Calculated properties

## the first intermediate in the aqueous cleavage of the Sn-O bond of Sn(OH)2F-OSn(OH)3 (a cluster model of SnO2) by HF with H3O⁺, 3 further explicit waters, etchant at 1 mol/L, its parts already together, a path on which the metal first binds the new group; at this point: with the bond whole and a new group other than water on the metal
B3LYP-D4/C-PCM results
internuclear distance of the scissile Sn–O bond to the leaving group: 2.101 Å

## gaseous Sn(dmamp)⁺, singlet, cation of: (1-dimethylamino-2-methyl-2-propoxo)tin
ωB97X-D3(BJ) results
Sn–O separation: 1.931 Å
Sn–N separation: 2.298 Å
θ_N-Sn-O: 81 deg